formula	symmetry	theory	bulk modulus B0 [GPa]
Sr2YInAg2Se6	Cm	PBEsol	56
tetragonal Ga4P2BiSb	P-4m2	PBEsol	61
orthorhombic LaY2Cd	Pmm2	PBEsol	43
Nb6RhPt	Pm-3	r2SCAN	216
tetragonal WRu2Ge	P4/mmm	PET-OMat-S (machine-learned potential)	248
rhombohedral In3Al4As7	R3m	PBEsol	64
rhombohedral Ta2Nb3V	R-3m	PBEsol	197
rhombohedral Sr3In4O9	R32	SevenNet-l3i5 (machine-learned potential)	112
tetragonal LaCdGa2Al	I-4m2	PET-OMat-S (machine-learned potential)	65
tetragonal SrPb2SnO	P4/mmm	PBEsol	57
tetragonal ZrTa5Pt2	P-4m2	MACE-MPA-0 (machine-learned potential)	245
tetragonal Zr2Ir2BiSb	P-4m2	PET-OMAD-S (machine-learned potential)	140
tetragonal Mg3YPd4	P4/mmm	PET-OMAD-S (machine-learned potential)	95
hexagonal Hf2NSe	P6_3/mmc	PBEsol	178
hexagonal YAlGa	P-6m2	PET-OMat-S (machine-learned potential)	68
trigonal Pb2TeCl2	P-3m1	WC	37